First-principles data

Cs₂InAlBr₂Cl₄ (space group I4/mmm, No. 139) | DFT-PBEsol (remark: doubtful: the cell and its end members may not have kept one structure) | ΔH_mix relative to Cs₂InAlBr₆ (Fm3̄m) and Cs₂InAlCl₆ (Fm3̄m) 2.832 meV atom⁻¹
Cs₂InAlBr₄Cl₂ (space group I4/mmm, No. 139) | DFT-PBEsol (remark: doubtful: the cell and its end members may not have kept one structure) | ΔH_mix relative to Cs₂InAlBr₆ (Fm3̄m) and Cs₂InAlCl₆ (Fm3̄m) 1.656 meV atom⁻¹